DFT results

formula, symmetry, system, theory, remark, ⁴⁵Sc isotropic hfc constant [MHz], b(⁴⁵Sc) (where A_∥ = a + 2b) [MHz]
ferroelectric orthorhombic hafnium(IV) oxide, -, "Ta_Hf–Sc_Hf, charge +1, spin 1/2, about C1 symmetry, nucleus: Sc with 7 O at 2.10 to 2.30 Å, part of the defect, 2.15 Å from the atom with the most spin", HSE, transition-metal guests' couplings missed their lab check; the electron may be partly the host's own, -15.1, -0.34
hafnium zirconate, #7, "Vac_O–Sc_Hf, polar orthorhombic phase, Hf and Zr in alternate (001) planes, charge 0, spin 1/2, on the O site with 2 Hf and 1 Zr at a mean 2.11 Å, about C1 symmetry, nucleus: Sc with 6 O at 2.11 to 2.29 Å, part of the defect, 3.91 Å from the atom with the most spin", HSE, transition-metal guests' couplings missed their lab check, 91.1, 12.4
gallium mononitride, -, "Sc_Ga–Cd_Ga, charge 0, spin 1/2, about Cs symmetry, nucleus: Sc with 4 N at 2.04 to 2.07 Å, part of the defect, 5.2 Å from the atom with the most spin", HSE, transition-metal guests' couplings missed their lab check, 6.72, 1.90